compound	symmetry	method	result
Tl3BiPu2Se6	No. 12	r2SCAN+rVV10 shifted to the HSE06 gap	refractive index at 589 nm at 31° to the c axis 3.42; index of refraction along b at a wavelength of 589 nm 3.51; 589 nm refractive index along an indicatrix axis inclined at 13° to a 3.60
PbCdZnCl6	No. 163	r2SCAN+rVV10	mean Pb Bader volume 24.3 Å^3; mean Cd Bader volume 15.7 Å^3; mean Zn Bader volume 10.3 Å^3; mean Cl Bader volume 29.6 Å^3
Mg6Pd5Bi	No. 71	r²SCAN	hyperbolic bandwidth 0.00 eV; average interband ε₂ between 800 and 2500 nm 44
CsCeZnS3	Cmcm	r2SCAN+rVV10	E_hull 0.0 meV per atom; atomization energy per atom 4.42 eV atom⁻¹; crystal density 4.20 g cm⁻³
Sr2Ag2Sn	No. 15	r²SCAN	hyperbolic bandwidth 0.00 eV; average interband ε₂ between 800 and 2500 nm 36
KLiCdO2	No. 12	r²SCAN	electron m* at 3° relative to [10−1] 0.38 mₑ; electron m* (∥ b) 0.40 mₑ; electron m* at 16° relative to [101] 0.52 mₑ
scheelite-type lead(II) molybdate	-	r²SCAN	mean Pb Bader volume 20.2 Å^3; mean Mo Bader volume 10.2 Å^3; mean O Bader volume 14.8 Å^3
Ba3Mn2PtO9	No. 166	r2SCAN+U	average QTAIM charge of Ba 1.63 e; average QTAIM charge of Mn 1.96 e; average QTAIM charge of Pt 1.45 e; average QTAIM charge of O -1.14 e